Simulation summary

CuCrZrSe4 (space group #91) by r2SCAN meta-GGA → net magnetic moment μ 0.00 μ_B/atom
Cu5S4 (space group I-42m) by r2SCAN meta-GGA → net magnetic moment μ 0.00 μ_B/atom
DyNiGa (space group #62) by r2SCAN meta-GGA (remark: 4f moments left out) → net magnetic moment μ 0.00 μ_B/atom
Y2MgO (space group R-3m) by DFT (PBEsol) → net magnetic moment μ 0.00 μ_B/atom